First-principles data

formula	case	method	remark	result
HfCl4 adsorbed on bare Si(111), with adatoms and rest atoms (2×2)	coverage 0.65 per nm², intact	rev-vdW-DF2//r2SCAN+rVV10	the same calculation in r2SCAN+rVV10 missed its lab check; partly dissociated, with a bond stretched by over 18%; at best metastable, as a reacted form is lower in r2SCAN+rVV10	adsorption energy (negative if bound) -1.08 eV
SiF$_2$ adsorbed on the bare (110) facet of Mo	molecularly adsorbed at 0.89 per nm²	rev-vdW-DF2	the same calculation in r2SCAN+rVV10 missed its lab check	adsorption energy (negative if bound) -2.41 eV
acetone adsorbed on bare Cu(111)	coverage 1.14 per nm², intact	rev-vdW-DF2	the same calculation in r2SCAN+rVV10 missed its lab check	adsorption energy (negative if bound) -0.45 eV
Hf(NEtMe)4 adsorbed on α-cristobalite SiO2(101) with 4.9 single silanols per nm²	molecularly adsorbed at 0.61 per nm²	HSE06-D3//r2SCAN+rVV10	the same calculation in r2SCAN+rVV10 missed its lab check; at best metastable, as a reacted form is lower in r2SCAN+rVV10	adsorption energy (negative if bound) -1.14 eV
Ru(EtCp)2 adsorbed on bare monoclinic HfO2(-111)	coverage 0.76 per nm², intact	ωB97M-V//r2SCAN+rVV10	not checked against measurements	adsorption energy (negative if bound) -1.35 eV
adsorbed MoCl$_5$ on a-Si$_2$N$_2$O with coverages of 1.7 nm⁻² NH$_2$, 3.4 nm⁻² OH and 3.4 nm⁻² NH	molecularly adsorbed at 0.85 per nm²	r2SCAN+rVV10	not checked against measurements; one small patch, and a learned potential made the glass; the surface is metastable, as it has a lower form; a bond of the surface opens	adsorption energy (negative if bound) -1.47 eV
thiophene adsorbed on bare cubic TaN(100), distorted	molecularly adsorbed at 0.65 per nm²	rev-vdW-DF2	the same calculation in r2SCAN+rVV10 missed its lab check; the thin slab distorts; the surface is metastable, as it has a lower form	adsorption energy (negative if bound) -2.45 eV
monatomic iodine adsorbed on the (100) facet of CoSi terminated by both Co and Si after uptake of 7.7 oxygen adatoms per square nanometer	surface cell area 1.17 nm²	RPBE//rev-vdW-DF2	the same calculation in rev-vdW-DF2 missed its lab check on clean surfaces; the surface itself rearranges; the layer rearranges into a lower form than its reference; the layer has a lower arrangement that the search missed	adsorption energy E$_{ads}$ (negative = bound) -1.88 eV; weakening of adsorption relative to the clean surface (positive if weaker) 0.31 eV
TaF$_5$ on fluorinated α-Al$_2$O$_3$(0001) with 15.3 bridging F/nm²	molecularly adsorbed at 0.73 per nm²	HSE06-D3//r2SCAN+rVV10	not checked against measurements; counts from the monomer, though the vapour can be largely dimers	adsorption energy (negative if bound) -0.37 eV
Ta(NMe2)5 adsorbed on β-Si3N4(0001) with 6.0 OH and 6.0 NH per nm²	coverage 0.67 per nm², intact	r2SCAN+rVV10	not checked against measurements; the surface is metastable, as it has a lower form; at best metastable, as a reacted form is lower in r2SCAN+rVV10	adsorption energy (negative if bound) -0.89 eV
Ru(dmbd)(CO)3 adsorbed on Ru(0001) precovered with 7.5 NH per nm²	1.59 nm² cell, dmbd: 2,3-dimethylbutadiene	optB88-vdW//rev-vdW-DF2	the same calculation in rev-vdW-DF2 missed its lab check on clean surfaces	adsorption energy E$_{ads}$ (negative = bound) -2.75 eV
N2 adsorbed on Si0.5Ge0.5(100)-(2×1), with one Cl on each dimer atom	coverage 0.82 per nm², intact	rev-vdW-DF2//r2SCAN+rVV10	not checked against measurements; one random arrangement of the alloy	adsorption energy (negative if bound) -0.09 eV
EtNH2 adsorbed on Ir(111), with a quarter layer of O in fcc hollows (2×2)	coverage 0.98 per nm², intact	r2SCAN+rVV10	not checked against measurements	adsorption energy (negative if bound) -1.98 eV
Zr(NMe2)4 adsorbed on bare Ge(100), with buckled dimers (p(2×2))	coverage 0.78 per nm², intact	r2SCAN+rVV10	this method missed its lab check	adsorption energy (negative if bound) -3.09 eV
surface-bound HCN on silicon-terminated tetragonal MoSi$_2$(112)	-	rev-vdW-DF2	this method missed its lab check; the surface itself rearranges	adsorption energy E$_{ads}$ (negative = bound) -1.66 eV; formation energy (gas-phase references: CH$_4$, NH$_3$, H$_2$) 1.55 eV
SiMe3Cl adsorbed on hydroxylated anatase TiO2(001), with 4.7 terminal OH per nm²	molecularly adsorbed at 0.78 per nm²	HSE06-D3//r2SCAN+rVV10	not checked against measurements; the real surface's reconstruction is left out	adsorption energy (negative if bound) -0.76 eV